DFT results

Task: estimate the PET-OMAD-S (machine-learned potential) result for rhombohedral Ge5Si3 in R3m, no. 160 (uniaxial strain ε = -1.2% along [11-20]).
Answer: energy relative to the unstrained cell 1.203 meV/atom and uniaxial stress, positive in tension -1.460 GPa

Q: What does GFN1-xTB (tight binding) give for cubic HfIn3N4 in Pm-3m, no. 221 (biaxial ε_∥ = +1.6%, (110) plane)?
A: The energy relative to the unstrained cell is 5.321 meV/atom and the mean in-plane stress, positive in tension is 3.497 GPa.

Task: estimate the SevenNet-l3i5 (machine-learned potential) result for trigonal Sr3Ga3Ge2SbO14 in P321, no. 150 (biaxial ε_∥ = -1.5%, (0001) plane).
Answer: energy relative to the unstrained cell 3.029 meV/atom and mean in-plane stress, positive in tension -2.348 GPa

Q: What does SevenNet-0 (machine-learned potential) give for moncheite (PtTe2) (biaxial ε_∥ = -0.8%, (0001) plane)?
A: The energy relative to the unstrained cell is 0.705 meV/atom and the mean in-plane stress, positive in tension is -0.528 GPa.

Task: estimate the DFT (r2SCAN) result for rhombohedral BaCa3Ge8 in R32, no. 155 (uniaxial strain ε = -3% along [0001]).
Answer: energy relative to the unstrained cell 6.494 meV/atom and uniaxial stress, positive in tension -2.835 GPa

Task: estimate the PET-OMAD-S (machine-learned potential) result for tetragonal CaCuO2 in P4/mmm, no. 123 (biaxial ε_∥ = +3%, (100) plane).
Answer: energy relative to the unstrained cell 13.02 meV/atom and mean in-plane stress, positive in tension 5.747 GPa

Task: estimate the WC result for Ba2InO3F in P4/nmm (+1% biaxial strain in the (001) plane).
Answer: energy relative to the unstrained cell 1.708 meV/atom and mean in-plane stress, positive in tension 1.560 GPa

Task: estimate the DFT (r2SCAN) result for rhombohedral LuAgSSe in R-3m, no. 166 (biaxial ε_∥ = -1.5%, (11-20) plane).
Answer: energy relative to the unstrained cell 2.039 meV/atom and mean in-plane stress, positive in tension -0.980 GPa

Q: What does SevenNet-0 (machine-learned potential) give for orthorhombic TaIr5 in Cmmm, no. 65 (biaxial ε_∥ = -0.75%, (001) plane)?
A: The energy relative to the unstrained cell is 1.485 meV/atom and the mean in-plane stress, positive in tension is -2.136 GPa.

Q: What does GFN1-xTB (tight binding) give for Al2Ga2SbAs3 in Pmm2 (+1.5% biaxial strain in the (001) plane)?
A: The energy relative to the unstrained cell is 2.360 meV/atom and the mean in-plane stress, positive in tension is 1.023 GPa.

Task: estimate the DFT (PBEsol) result for Be5Pt in F-43m (+2.25% shear strain between [001] and [110]).
Answer: energy relative to the unstrained cell 2.274 meV/atom and shear stress 3.705 GPa

Task: estimate the PET-MAD-S 1.6 (machine-learned potential) result for SnCGeSi5 in Pmm2 (+6.75% shear strain between [001] and [010]).
Answer: energy relative to the unstrained cell 19.04 meV/atom and shear stress 4.705 GPa

Q: What does AM05 give for rhombohedral Si3Ge7 in R3m, no. 160 (+2% biaxial strain in (0001), no Poisson relaxation)?
A: The energy relative to the unstrained cell is 10.04 meV/atom and the mean in-plane stress, positive in tension is 3.470 GPa.

Task: estimate the DFT (PBEsol) result for α-AgGaO2 in R-3m, no. 166 (uniaxial strain ε = -1.5% along [1-100]).
Answer: energy relative to the unstrained cell 1.967 meV/atom and uniaxial stress, positive in tension -3.150 GPa

Q: What does DFT (PBEsol) give for rhombohedral In4GaP3As2 in R3m, no. 160 (uniaxial strain ε = -1.5% along [11-20])?
A: The energy relative to the unstrained cell is 1.506 meV/atom and the uniaxial stress, positive in tension is -1.287 GPa.

Task: estimate the PET-MAD-S 1.6 (machine-learned potential) result for monoclinic In2Si2O7 in C2/m, no. 12 (uniaxial strain ε = -1% along [001]).
Answer: energy relative to the unstrained cell 0.556 meV/atom and uniaxial stress, positive in tension -1.462 GPa